Calculated properties

According to r²SCAN+U, In$_{2}$NpCl$_{6}$ (P4$_{2}$/mnm) has an absolute local spin moment on Np including SOC of 2.75 μ_B.

At the r2SCAN meta-GGA level, BaAg$_{2}$In$_{3}$ (Cmcm) shows a cell volume per atom of 26.2 A^3/atom.

According to r2SCAN meta-GGA, SrPd$_{3}$Al$_{5}$ (Cmcm) has a shear elastic modulus of 38.8 GPa, an E-modulus of 102 GPa, a transverse contraction ratio of 0.32, a crystallographic density D$_{x}$ of 5.31 g/cc, a bulk modulus of 94.5 GPa and a universal anisotropic index of 0.85.

At the r²SCAN+U level, Ni(SeO$_{3}$)$_{2}$ (P2$_{1}$/c) shows a mean Bader charge on nickel atoms of 1.59 e, a mean Bader charge on selenium atoms of 2.11 e and a mean Bader charge on oxygen atoms of -0.97 e.

According to r2SCAN meta-GGA, Li$_{2}$Sc$_{2}$NpS$_{6}$ (C2/m) has a lithium electric field gradient (V$_{zz}$) of 0.017 ×10²¹ V/m², a lithium electric field gradient (EFG) asymmetry parameter of 0.05, an abs(C$_{Q}$) for Li of 0.017 MHz, a max. NQR freq. (Li) of 0.008 MHz, a scandium electric field gradient (V$_{zz}$) of 0.93 ×10²¹ V/m² and a scandium electric field gradient (EFG) asymmetry parameter of 0.21.

According to r²SCAN+U+rVV10, InCrSnF$_{6}$ (P3m1) has a first-neighbor distance r(Cr–F) of 1.88 Å, a first-neighbor distance r(Sn–F) of 2.18 Å and a first-neighbor distance r(In–F) of 2.45 Å.

According to r2SCAN meta-GGA, MgCr$_{4}$S$_{8}$ (F$\bar{4}$3m) has an imaginary part of the dielectric constant due to interband transitions at 0.5 eV of 23, an imaginary part of the dielectric constant due to interband transitions at 0.75 eV of 13, an imaginary part of the dielectric constant due to interband transitions at 1 eV of 6.4, an imaginary part of the dielectric constant due to interband transitions at 1.25 eV of 4.1, an imaginary part of the dielectric constant due to interband transitions at 1.5 eV of 4.8 and an imaginary part of the dielectric constant due to interband transitions at 2 eV of 3.6.

According to r²SCAN+U, Li$_{3}$W(PO$_{4}$)$_{2}$ (C2/m) has a first-neighbor distance r(P–O) of 1.50 Å, a first-neighbor distance r(Li–O) of 1.92 Å and a first-neighbor distance r(W–O) of 2.13 Å.

According to r2SCAN meta-GGA, TiTa$_{4}$Nb$_{4}$ (I4/mmm) (remark: metallic, and in good metals electrons carry most of the heat) has a Pugh ratio (K/G) of 4.06, a longitudinal wave speed c$_{L}$ of 4.46 km s⁻¹, a transverse speed of sound of 1.92 km s⁻¹, a Debye velocity of 2.17 km s⁻¹, a Debye temperature θ$_{D}$ of 247 K and a minimal lattice thermal conductivity (k$_{min}$) of 0.67 W m-1 K-1.

According to r²SCAN shifted to the HSE06 gap, Na2ReF7 (C2/c) has an E$_{onset}$ (direct absorption, α = 1/μm) of 3.73 eV, a calculated absorption onset energy minus bandgap of 0.05 eV, an E$_{onset}$ (direct absorption, α = 10/μm) of 7.14 eV, an absorption coefficient at 589 nm from direct transitions of 0.00 per μm and a maximum theoretical PV efficiency for a 0.5-micrometer-thick absorber (direct absorption only) of 0.3 %.

At the r²SCAN+U+rVV10 level, Tutton salt (NH$_{4}$)$_{2}$Fe(SO$_{4}$)$_{2}$·6H$_{2}$O shows an asymptotic Curie temperature of 0.019 K. In experiments on it, the Curie-Weiss temperature is -3 K (magnetic susceptibility).

According to r2SCAN meta-GGA, Ca$_{5}$LaPd$_{6}$ (Cmmm) has a mean Bader charge on calcium atoms of 1.34 e, a mean Bader charge on lanthanum atoms of 1.41 e and a mean Bader charge on palladium atoms of -1.35 e.